Q: What does HSE06 on r²SCAN geometries give for an O atom (bonded to 2 In and 1 Zn; 3.50 Å from the defect) at interstitial H (charge -1; as a hydroxyl; nearest metals In at 2.6 Å, Zn at 2.7 Å, In at 2.7 Å, Ga at 3.0 Å and Ga at 3.1 Å) in underdense amorphous InGaZnO4 of density 4.75 g/cm³ (remark: such values missed their lab check; a learned potential made the glass; metals trap two of the electrons, and in HSE06 such forms are almost never as stable as charge +1)?
A: The quadrupole coupling C_Q of ¹⁷O is 4.94 MHz.